## C28H40O2 (P-1)
r2SCAN+SOC results
r2SCAN+SOC band gap: 1.43 eV

## Na2HfWO6 (R-3)
HSE06 results
computed band gap: 3.89 eV

## NH4Zn4(NH3)(PO4)3 (No. 2)
r²SCAN results
atomic volume: 11.1 Å³ per atom

## CaHfF6 (No. 67)
r²SCAN results
DOS effective mass m_d* of the conduction band: 11 m0
electron effective density of states (Nc) at 300 K: 9.4e+20 cm^-3
energy distance from the lowest conduction band to the next: 0.07 eV
effective mass of a hole (m*_h): 3.4 m0
valence band DOS mass: 3.7 m0
VB effective density of states at 300 K: 1.8e+20 cm^-3

## ScTiCu (No. 129)
r²SCAN results
Sc magnetic moment: 0.10 μ_B
Ti magnetic moment: 0.05 μ_B

## Cu3F8 (No. 14)
r²SCAN results
VB effective density of states at 300 K: 1.8e+21 cm^-3
ΔE to next VB (same spin): 0.00 eV
ΔE to VB top of opposite spin: 0.23 eV

## BaAg4 (No. 69)
r²SCAN results
maximum ρλ over the transport axes: 51.2 ×10⁻¹⁶ Ω m²

## Sr2AsI (No. 166)
r2SCAN+rVV10 results
DOS effective mass m_d* of the conduction band: 1.0 m0
electron effective density of states (Nc) at 300 K: 2.6e+19 cm^-3
energy distance from the lowest conduction band to the next: 1.43 eV
effective mass of a hole (m*_h): 2.6 m0
valence band DOS mass: 4.0 m0
VB effective density of states at 300 K: 2e+20 cm^-3